DFT results

At the r²SCAN+rVV10 level, monolayer antimonene on Nb(100) (remark: the sheet didn't stay whole) shows an unrelaxed work of separation W_sep of 4.11 J m⁻², a contact work function of 3.62 eV and a vacuum-level shift ΔE_vac upon sheet adsorption of 0.743 eV. At the r²SCAN level, the Li–AlSb(001) interface shows a specific interfacial energy of -2.10 J m⁻². At the r²SCAN+rVV10 with HSE06 band edges level, the MgWO4(110)/In2O3(110) heterojunction shows a valence band step from the substrate to the film of -0.350 eV and a conduction band step from the substrate to the film of 1.86 eV. At the r²SCAN+rVV10 level, P-3m1 CaMg2Sb2(0001) on R3m BaTiO3(11-20) shows a work per unit area to separate the interface into two free surfaces of 0.993 J m⁻², a shortest nearest-neighbour distance across the interface of 1.94 angstrom and a potential step due to the interface dipole of 0.347 eV.